Computed values

Formula, Symmetry, System, Functional, Remark, Result
monoclinic Au11 Mg6 Re1 Sc6 Sn12, Pm, -, PBEsol, -, bulk elastic modulus 89 GPa
trigonal Ag12 Au21 Pd1 Pt2, P-3m1, -, RPBE, on (0001), PZC (RPBE) 0.43 V; RPBE electric double-layer capacitance 13.0 μF/cm²
tetragonal As4 B4 Hg1 S1, I-4, (210) facet, r2SCAN+rVV10, -, ionization potential (IP) 5.41 eV
monoclinic Al2 Ge5 O13, C2/c, -, G0W0 from r2SCAN, -, "calculated E_g,dir − E_g (G0W0, no excitonic effects) 0.00 eV"
orthorhombic Cu1 Rb1 S3 Zr1, Cmcm, (011) facet, r2SCAN, -, specific surface energy 0.47 J/m2
Hf3ZrSi2, Fmm2, -, r2SCAN, -, mean E_vac for a set of vacancies 3.53 eV
monoclinic Al3 B4 O12 Tl1, C2/c, -, HSE06, -, calculated E_gap 3.63 eV
V2W3O14, Cm, -, r2SCAN+D4, -, atomic volume 13.7 A^3/atom